single Cu adatom at an Ni-substituted B-type step of Cu(111), with every second edge atom replaced by Ni by transition-state theory on PBEsol with r2SCAN+rVV10's prefactor (remark: the same calculation in r2SCAN+rVV10 missed its lab check on barriers; the added element's arrangement is assumed) → jump rate per path parallel to the step at its foot, 25 °C 130000 s⁻¹, jump rate per path parallel to the step at its foot, 100 °C 3.7e+06 s⁻¹, jump rate per path parallel to the step at its foot, 250 °C 1.7e+08 s⁻¹, jump rate per path parallel to the step at its foot, 400 °C 1.4e+09 s⁻¹
a single Ir adatom at a B step (with a triangular microfacet), with W in every second site of its edge, of Ir(111) by transition-state theory on PBEsol with r2SCAN+rVV10's prefactor (remark: the same calculation in r2SCAN+rVV10 missed its lab check on barriers; the added element's arrangement is assumed) → jump rate per path parallel to the step at its foot, 25 °C 6.4e-09 s⁻¹, jump rate per path parallel to the step at its foot, 100 °C 8.4e-05 s⁻¹, jump rate per path parallel to the step at its foot, 250 °C 4.2 s⁻¹, jump rate per path parallel to the step at its foot, 400 °C 1700 s⁻¹